Computed values

ZrTi4Ir (C2/m), (010) surface, 6.7 Å film by r²SCAN -> surface formation energy 2.0 J m-2
Mn$_3$Co$_7$(1 0 1) surface (P4/mmm), 9.6 Å slab by PET-OMat-S (machine-learned potential) (remark: not the ground state) -> surface formation energy 2.6 J m-2
YWN$_3$(0 1 0) surface (Ama2), 21.7 Å slab by PET-OMat-S+D3(BJ) (machine-learned potential) -> surface formation energy 1.3 J m-2
Mg2C3 (Pnnm), (100) surface, 13.2 Å film by GGA-PBEsol -> surface formation energy 1.5 J m-2
TaRhAl$_2$(1 1 0) surface (P4/mmm), 16.5 Å slab by WC (remark: doubtful: it includes the strain energy of another functional's geometry) -> surface formation energy 2.2 J m-2
Co$_2$ZnGe(1 1 0) surface (P4/mmm), 6.0 Å slab by r²SCAN+rVV10 -> surface formation energy 1.8 J m-2
Ti$_4$TaAl$_5$(1 1 0) surface (P4/mmm), 5.9 Å slab by r²SCAN+SOC (remark: doubtful: it includes the strain energy of another functional's geometry) -> surface formation energy 1.9 J m-2
ZrPdAg(1 1 0) surface (I4mm), 4.9 Å slab by r²SCAN -> surface formation energy 1.4 J m-2
Cd$_3$O$_2$Cl$_2$(0 0 1) surface (P2$_1$/c), 11.9 Å slab by PET-MAD-S 1.6 (machine-learned potential) -> surface formation energy 0.7 J m-2
Al$_2$O$_3$(1 0 0) surface (Cmc2$_1$), 14.6 Å slab by r²SCAN -> surface formation energy 2.0 J m-2; vs expt.: Al2O3 (phase not stated): mean surface energy 0.905 J/m² (face)
MgAu$_8$Ga$_2$(1 1 0) surface (C2/m), 7.7 Å slab by MS0 (remark: doubtful: it includes the strain energy of another functional's geometry) -> surface formation energy 1.0 J m-2
Rb$_2$CdZn$_2$S$_4$(0 1 0) surface (C2/m), 7.7 Å slab by GAM (remark: doubtful: it includes the strain energy of another functional's geometry) -> surface formation energy 0.4 J m-2
UV$_2$O$_6$(11$\bar{2}$0) surface (P$\bar{3}$1m), 9.9 Å slab by GGA-PBEsol -> surface formation energy 1.1 J m-2
GeS$_2$(1 0 0) surface (Fdd2), 11.9 Å slab by WC (remark: doubtful: it includes the strain energy of another functional's geometry) -> surface formation energy 0.4 J m-2
Mo$_3$CrC$_4$(1 0 0) surface (Imm2), 7.1 Å slab by BLYP (remark: doubtful: it includes the strain energy of another functional's geometry) -> surface formation energy 2.7 J m-2
Rb$_2$MgHF$_3$(1 0 0) surface (Immm), 10.1 Å slab by r²SCAN+rVV10 -> surface formation energy 0.5 J m-2